DFT results

Formula; Space group; Case; Method; Result
FeSeO4F; P-1; at 600 K; r2SCAN+U; "50% thermal conductivity accumulation frequency at 100 nm grain size 67 1/cm; 90% thermal conductivity accumulation frequency at 100 nm grain size 298 1/cm"
Ho2HfS5 (holmium hafnium sulfide); Pnma; at 600 K; r2SCAN; "heat-carrier mean free path (median) 21 nm; median vg (heat carriers) 2.4 km s⁻¹; median phonon lifetime (heat-carrying modes) 7.8 ps"